## Y4N2STe2 [C2/m], -0.8% uniaxial deformation along [001]
r2SCAN results
calculated smallest direct gap: 1.366 eV

## BaNiTe2O8 [R-3]
LDA results
net magnetic moment: 0.2 μB/atom

## Ba3MoO6 [C2/m], sheared by +4.5% between the [100] and [010] axes
HSE06 results
mean distance to the nearest neighbour: 2.130 Å
shortest distance from Mo to its first shell of neighbours: 1.911 Å
longest distance from Mo to its first shell of neighbours: 1.931 Å

## C51H33Cl3O4S4 [P1]
DD-RSH-CAM results
calculated band gap: 5.0 eV

## cotunnite-type lead bromide [Pnma]
HSE06 results
calculated band gap: 4.0 eV
lab value: band gap = 4.23 eV (from exciton spectrum)

## MnNi3Se2S2 [Cmm2]
SevenNet-l3i5 (machine-learned potential) results
bulk modulus: 32 GPa

## hexagonal delafossite ScCuO2
GLLB-SC results
remark: doubtful
hole mass (harmonic mean over directions): 5.060 m_e

## LiIrSn2 [Cmcm]
PET-OMat-S (machine-learned potential) results
remark: doubtful: it relaxed to a cell whose proportions differ from the given one's by over 8%
lowest optical phonon at the zone centre (negative if imaginary): 71.48 cm⁻¹

## CoVO4 [Cmmm], +2% biaxial strain in (100), no Poisson relaxation
PBEsol results
calculated band gap: 0.0 eV

## HfGeN2O [Cc], -1% biaxial strain in the (001) plane
HSE06 results
mean electron effective mass: 0.57 m_e

## HfTa3SiC2 [Cmcm]
MACE-MPA-0 (machine-learned potential) results
shear modulus (Hill average): 103.3 GPa
Young's modulus (Hill average): 273.5 GPa
Poisson's ratio (Hill average): 0.324
longitudinal speed of sound in a polycrystal: 5.484 km/s
transverse speed of sound in a polycrystal: 2.801 km/s
elastic Debye temperature: 388.2 K

## PtZrSe3Te [Pm], +1.5% uniaxial strain along [001]
r²SCAN+rVV10 results
lattice constant a: 6.127 Å
lattice constant b: 3.781 Å
lattice constant c: 6.365 Å
density: 7.330 g/cm³
mean distance to the nearest neighbour: 2.587 Å
shortest distance from Pt to its first shell of neighbours: 2.530 Å

## MnP-type nickel monosilicide [Pnma], sheared by +2.25% between the [001] and [010] axes
PBEsol results
density of states within about 0.2 eV of the Fermi level: 0.265 states/eV per atom
energy relative to the unstrained cell: 2.189 meV/atom
shear stress: 2.622 GPa

## C5H8F4N2O [C2/c]
rVV10 results
remark: without LO-TO splitting
highest zone-center phonon frequency: 3038 cm-1

## W6PtNi [P4/mmm]
PBEsol results
calculated band gap: 0.0 eV

## Mg2Al2S3Te2 [P-3m1]
rSCAN results
hole mass (harmonic mean over directions): 0.370 m_e

## NaLuAg2Cl6 [R3], at p = 6 GPa
MACE-MPA-0 (machine-learned potential) results
elastic constant C44: 12.29 GPa
Poisson's ratio (Hill average): 0.428
longitudinal speed of sound in a polycrystal: 3.824 km/s
transverse speed of sound in a polycrystal: 1.356 km/s
elastic Debye temperature: 163.3 K

## C2HCl5 [P21/c]
r²SCAN+D3(BJ) results
mean electron effective mass: 2.55 m_e

## HfS3 [P21/m], +3% uniaxial strain along [100]
rev-vdW-DF2 results
mean electron effective mass: 0.63 m_e

## In5P2As2Sb [R3m]
PBEsol results
volume: 28 Å³/atom

## Ag2Sn5 [C2/m]
PBEsol results
density: 8.155 g/cm³
mean distance to the nearest neighbour: 3.017 Å
lattice constant a: 5.735 Å
lattice constant b: 3.401 Å
lattice constant c: 17.08 Å
β of the conventional cell: 98.42 °

## Cs2CdAsH [P21/m]
r2SCAN results
median energy of the optical transitions: 3.851 eV

## Sr2IrPt [R3m]
PET-OMat-S (machine-learned potential) results
volume: 35 Å³/atom

## MnScSb2 [P-3m1]
SCAN results
net magnetic moment: 1.0 μB/atom

## A15 Mo3Al [Pm-3n]
r2SCAN results
lattice constant a: 4.950 Å
density: 8.619 g/cm³
mean distance to the nearest neighbour: 2.548 Å
shortest distance from Al to its first shell of neighbours: 2.767 Å
longest distance from Al to its first shell of neighbours: 2.767 Å
lab value: a = 4.95 Å (A15), density = 8.619 g/cm³ (X-ray)

## dimanganese nitride (Mn2N) [Pnnm], +1% equibiaxial strain in (001)
MS0 results
net magnetic moment: 1.6 μB/atom

## Ti3TaC3 [Cmcm], -1.6% equibiaxial strain in (010)
r2SCAN results
calculated band gap: 0.0 eV

## rocksalt niobium carbide, +0.8% equibiaxial strain in (110)
SCAN results
density of states within about 0.2 eV of the Fermi level: 0.357 states/eV per atom
mean Fermi velocity: 8.288 10⁵ m/s

## K2InBiBr6 [R3]
HSE06 results
calculated smallest direct gap: 1.980 eV

## WMo2S6, isolated sheet
MS2 results
calculated smallest direct gap: 1.670 eV

## InGaAlSb3 [P1], P1 order
PBEsol results
volume: 27 Å³/atom

## CaPt2GaPb [P4/nmm]
v2-sregTM results
density of states within about 0.2 eV of the Fermi level: 0.501 states/eV per atom